Computed values

Q: What does r²SCAN give for an O vacancy with added NH near the interface of amorphous SiO2 on amorphous InGaZnO4 (model 2) (1.3 Å into the amorphous InGaZnO4 from interface 2) (remark: one site in one model; the glass itself may hold the carrier; the passivant doesn't stay bonded at the defect; the defect moves or rebonds away from this site; includes a wider rearrangement of the stack; an unsure charge correction; the same calculation in HSE06 missed its lab check)?
A: The transition level above valence band of amorphous InGaZnO4 (+6/+5) is 0.67 eV and the transition level above valence band of amorphous InGaZnO4 (+5/0) is 1.12 eV.

Q: What does harmonic transition-state theory on optB88-vdW//rev-vdW-DF2 give for the reaction SiH3CH3* → CH3* + SiH3* on Si-terminated C54-TiSi2(111) precovered with 10.3 CH3 per nm² (slab area 1.36 × 10⁻¹⁴ cm² per cell) (remark: the same calculation in rev-vdW-DF2 missed its lab check on clean surfaces' barriers; the layer has a lower arrangement that the search missed; the surface itself rearranges; counts from the reactant's rearranged layer; may include a further rebuilding of the surface; the barrier may be too low, as DFT didn't follow the whole path)?
A: The log10 of the reaction probability per collision from the gas (300 °C, if the layer doesn't block it) is -25.3.

Task: estimate the r²SCAN+rVV10 result for the band of the scissor of SH2 bonded to Zn (3 modes per cell) at the reacting site before the step S-H* + HfCl4 → S-HfCl3* + HCl on zinc-blende ZnS(110) with 1 ML of H$_{2}$S (one per surface Zn), one-third dissociated into SH and H (computational cell 1.2 nm² in area).
Answer: harmonic wavenumber of the band's lowest mode 1156 cm-1 and harmonic wavenumber of the band's highest mode 1177 cm-1

Q: What does HSE06-D3(BJ)//r²SCAN+rVV10 give for the reaction Hf* + 4 F* + 2 Hhfac(g) → Hf vacancy + HfF2(hfac)2(g) + 2 HF(g) at a top Hf atom (originally bonded to 6 F) on HfF$_{4}$(-111) surface (periodic surface cell, 1.78 nm² in area) (remark: r2SCAN+rVV10 missed its lab check on which materials etch)?
A: The overall reaction energy per atom removed is 2.35 eV.

Task: estimate the r²SCAN-D4/SMD//B3LYP-D4 result for the solution-phase oxidation by HO$_{2}$⁻ of the Si–Ge linkage in SiH$_{2}$F–GeH$_{3}$ (a cluster mimicking SiGe, with water as solvent) (alternative path (not the lowest found) via multi-step oxidation, 3 extra explicit waters, 1 M etchant) (remark: this method missed its lab check; rough, as a constrained structure stands in for a saddle; ωB97M-V's barriers for Ge and SiGe are far above those from measured etch rates).
Answer: Gibbs energy barrier at 25 °C (largest rise from the reactants or any minimum reached first) 34.7 kJ/mol

Task: estimate the TASK on r²SCAN geometries result for Ge (Fd-3m) with V on 1.56% of the Ge sites (6.8×10²⁰ cm⁻³) (periodic array of neutral dopants, at the undoped r2SCAN lattice, no spin-orbit coupling, conduction band edge taken at L) (remark: not checked against measurements).
Answer: energy of the conduction valley at Γ relative to the band edge (undoped host) -0.077 eV, change on doping in the energy of the conduction valley at Γ relative to the band edge 0.032 eV, energy of the conduction valley at 0.81 of the way from Γ to X relative to the band edge (undoped host) 0.439 eV and change on doping in the energy of the conduction valley at 0.81 of the way from Γ to X relative to the band edge -0.016 eV

Task: estimate the r²SCAN+rVV10 result for a two-dimensional GeSe monolayer with the SnS-type lattice (at +2% biaxial strain, in a form that is relaxed from a start with the two planes slid opposite ways, and the metals close together between the chalcogens, on the polar form's lattice) (remark: not checked against measurements).
Answer: energy relative to the polar form -52.97 meV per 4-atom cell

Task: estimate the HSE06 at r²SCAN's lattice result for a carbon interstitial in wurtzite AlN (space group P6$_{3}$mc) (charge +1, Cs symmetry, local vibrational mode: the only one, mainly a stretch of N-C).
Answer: harmonic wavenumber 1820 cm-1

Q: What does PBEsol + harmonic transition-state theory on rescaled r²SCAN geometries and vibrations give for C$_{\mathrm{i}}$ diffusion in N$_{6}$Ta$_{5}$ (space group P6$_{3}$/mcm) (direction of highest diffusivity, parallel to the (001) plane, at equilibrium C replaces one N and pushes it off its site) (remark: not checked against measurements; the real crystal is probably full of vacancies, unlike this ideal one; most of the impurity would be trapped at vacancies, so a measured diffusivity would be lower)?
A: The log10 of the diffusivity in m²/s (100 °C) is -50.1, the log10 of the diffusivity in m²/s (400 °C) is -30.1, the log10 of the diffusivity in m²/s (800 °C) is -20.8, the activation energy of diffusion (Arrhenius slope at 400 °C) is 3.32 eV and the log10 of the diffusion prefactor D0 in m²/s (400 °C) is -5.2.

Task: estimate the harmonic transition-state theory on RPBE//rev-vdW-DF2 result for the reaction Ru(acac)2(CO)2* + O* → Ru(acac)2(CO)* + CO2* on Ru(0001) precovered with 7.5 O per nm² (1.59 nm² cell, acac: acetylacetonate) (remark: only an estimate, as no saddle converged; may be too fast, as any rise to the separated fragments isn't counted).
Answer: log10 of the forward rate constant in s⁻¹ (200 °C, per site at unit coverages) -9.5, log10 of the forward rate constant in s⁻¹ (300 °C, per site at unit coverages) -5.6 and log10 of the forward rate constant in s⁻¹ (400 °C, per site at unit coverages) -2.8

Task: estimate the ωB97M-V/SMD//B3LYP-D4 result for Si–N bond rupture upon HF attack on the silicon nitride model compound SiF$_{3}$-N(SiH$_{3}$)$_{2}$ in aqueous media (with 2 extra explicit water molecules and 1 M etchant, via an associative route) (remark: this method missed its lab check; the change with temperature is unreliable; ωB97M-V's Si-N barriers are far below those from measured etch rates).
Answer: Gibbs energy barrier at 80 °C (largest rise from the reactants or any minimum reached first) 42.4 kJ/mol and log10 of the Eyring rate per bond in s⁻¹ (80 °C, 1 mol/L of etchant) 6.6

Task: estimate the ωB97M-V/C-PCM//B3LYP-D4 with no outer waters and a literature proton hydration energy result for the aqueous half-reaction [WOF2(OH)(H2O)2] + e⁻ ⇌ [WF2(OH)3(H2O)]⁻ (remark: the same calculation in ωB97M-V/SMD missed its lab check).
Answer: standard reduction potential vs SHE -0.85 V

Q: What does PBEsol on HSE06 geometries give for a substitutional nitrogen impurity at the oxygen site neighboring a copper interstitial in monoclinic HfO$_{2}$ (space group P2$_{1}$/c) (charge -1, spin 1/2, on the O site with 4 Hf at a mean 2.20 Å, about C1 symmetry, nucleus: Hf with 7 O at 2.07 to 2.29 Å and 1 Cu at 2.68 Å, 2.68 Å from the atom with the most spin) (remark: hardly checked against measurements for such a metal; this charge is never the stable one; the orbital term is left out, and may be large; the isotropic part lacks core polarization)?
A: The isotropic ¹⁷⁷Hf hyperfine coupling a is 34.0 MHz and the axial ¹⁷⁷Hf hyperfine coupling b (A∥ = a + 2b) is 7.69 MHz.

Q: What does r²SCAN give for Cl trapped at a vacancy of Ti in RuTi (space group Pm-3m) (Cl next to 8 Ru and 5 Ti)?
A: The shortest Cl-Ru distance is 2.46 Å, the shortest Cl-Ti distance is 2.74 Å and the distance of Cl from the nearest ideal Ti site (a vacated one) is 0.40 Å.

Q: What does HSE06-D3(BJ)//r²SCAN+rVV10 with a ωB97M-V cluster correction give for the reaction N-H* + SiMe2Cl2 → N-SiMe2Cl* + HCl (first ligand exchange) on β-Si$_{3}$N$_{4}$(0001) with NH$_{2}$ at 6.0 × 10¹⁴ cm⁻² and NH at 6.0 × 10¹⁴ cm⁻² (simulation box cross-sectional area: 1.50 nm2) (remark: r2SCAN+rVV10 missed its lab check on barriers; other bonds change too)?
A: The reverse barrier (from the adsorbed products) is 1.26 eV and the overall barrier (largest rise from any state to a later one, desorption included) is 0.99 eV.

Q: What does optB86b-vdW give for parallel-stacked bilayer BN sliding from the Ab Bc to the Ab Ca configuration (biaxial strain ε = -1%, site order: bottom to top, uppercase = anion) (remark: not checked against measurements)?
A: The peak interlayer shear stress is 273 MPa.

Q: What does ωB97M-V/SMD//B3LYP-D4 give for the oxidation of the Si–Si bond in the silicon cluster model Si(OH)$_{3}$–SiF$_{3}$ by aqueous peracetic acid (3 extra explicit H2O, [etchant] = 1 M, multistep oxidation pathway) (remark: this method missed its lab check)?
A: The electronic energy of the reactant complex relative to the separated reactants is -53.5 kJ/mol, the electronic energy of the first transition state relative to the separated reactants (Si-O forms and H transfer) is -34.8 kJ/mol, the electronic energy of the intermediate relative to the separated reactants (with the bond whole) is -56.7 kJ/mol, the electronic energy of the second transition state relative to the separated reactants (Si-O forms, Si-Si breaks, O-O breaks and H transfer) is -30.8 kJ/mol and the electronic energy of the product complex relative to the separated reactants is -644.8 kJ/mol.

Task: estimate the rev-vdW-DF2 result for the AlH(CH$_{3}$)$_{2}$* → AlH(CH$_{3}$)* + CH$_{3}$* step on Al-terminated Al$_{3}$Ta(110) already holding 8.6 CH$_{3}$* per nm² (slab area 1.4 × 10⁻¹⁴ cm² per cell) (remark: this method missed its lab check on clean surfaces' barriers; the layer has a lower arrangement that the search missed; the surface itself rearranges; the layer rearranges into a higher form than its reference, and a lower one may exist; only an estimate, as no saddle converged; a reactant or product has no intact minimum; it binds differently on the clean surface).
Answer: energy of the transition state less that on the clean surface, both relative to the gas 1.25 eV

Task: estimate the r²SCAN result for an O atom (bonded to 1 In, 1 Ga and 2 Zn; 2.36 Å from the defect) at an O vacancy holding one H (charge -1; as H on metal; the missing O was bonded to 1 In, 1 Ga and 1 Zn; nearest metals Ga at 1.6 Å, Zn at 1.7 Å, In at 2.5 Å, Zn at 3.2 Å and Ga at 3.2 Å) in amorphous oxide with a metal composition of In:Ga:Zn = 1:2:1 (remark: not checked against measurements; a learned potential made the glass; metals trap two of the electrons, and in HSE06 such forms are almost never as stable as charge +1; without the cell's charged background, about 0.2 eV higher per unit of positive charge; with the core hole its sign may differ).
Answer: initial-state O 1s binding-energy shift (relative to its element's mean in the defect-free film) 0.31 eV and initial-state O 1s binding-energy shift (relative to the same atom without the defect) 0.13 eV

Task: estimate the RPBE at r²SCAN's lattice result for a carbon interstitial in 3C-CSi (3C polytype, charge 0, D2d symmetry, local vibrational mode: the highest of 2, mainly a stretch of C-C) (remark: the ground state's spin is unsure).
Answer: harmonic wavenumber 1410 cm-1

Task: estimate the DD-RSH-CAM result for a tungsten interstitial in Al$_{7}$BN$_{8}$ (space group Cm) (ordered alloy) (remark: a lower state may be missing; this method missed its lab check on levels).
Answer: zero phonon line (electron capture at charge +1) 3.02 eV, relaxation energy (electron capture at charge +1) 0.79 eV, mean phonon energy (electron capture at charge +1) 103 meV, lower bound on the Huang Rhys factor (electron capture at charge +1) 7.7, classical barrier to nonradiative capture (electron capture at charge +1) 1.57 eV and emission peak if radiative (electron capture at charge +1) 2.23 eV

Q: What does r²SCAN give for a substitutional magnesium impurity at the aluminum site neighboring a substitutional silicon impurity at the aluminum site in alpha-Al$_{2}$O$_{3}$ (space group R-3c) (charge state 0) (remark: such values missed their lab check)?
A: The initial-state O 1s binding-energy shift from the perfect crystal (mean over 3 atoms 1.5 Å from the defect's centre) is 0.14 eV, the initial-state O 1s binding-energy shift from the perfect crystal (mean over 3 atoms 2.7 Å from the defect's centre, the lower in value of 2 sorts there) is -0.61 eV, the initial-state O 1s binding-energy shift from the perfect crystal (mean over 3 atoms 2.7 Å from the defect's centre, the higher in value of 2 sorts there) is 0.49 eV and the initial-state O 1s binding-energy shift from the perfect crystal (mean over 2 atoms 4.6 Å from the defect's centre) is -0.18 eV.

Q: What does transition-state theory on rev-vdW-DF2//r²SCAN+rVV10 give for the reaction O-H* + ZrCl4 → O-ZrCl3* + HCl (first ligand exchange) on hydroxylated anatase TiO2(001), with 4.7 terminal OH per nm² (1.28 nm² cell) (remark: r2SCAN+rVV10 missed its lab check on barriers)?
A: The log10 of the rate of crossing the barrier in s⁻¹ (from the gas at 1 Torr, per free site, 200 °C) is 4.1, the log10 of the rate of crossing the barrier in s⁻¹ (from the gas at 1 Torr, per free site, 300 °C) is 3.4, the log10 of the rate of crossing the barrier in s⁻¹ (from the gas at 1 Torr, per free site, 400 °C) is 3.0, the log10 of the rate constant of crossing the barrier in s⁻¹ (from the adsorbed state, 100 °C) is 5.0, the log10 of the rate constant of crossing the barrier in s⁻¹ (from the adsorbed state, 200 °C) is 6.6 and the log10 of the rate constant of crossing the barrier in s⁻¹ (from the adsorbed state, 300 °C) is 7.7.

Q: What does CCSD(T) with measured sublimation enthalpies give for the reaction Rh(hfac)(CO)2(g) + 2 HCOOH(g) → Rh(s) + CF3CHO(g) + 7 CO(g) + 1/2 H2(g) + 3 HF(g) (hfac: hexafluoroacetylacetonate)?
A: The reaction enthalpy at 298 K is 2.50 eV.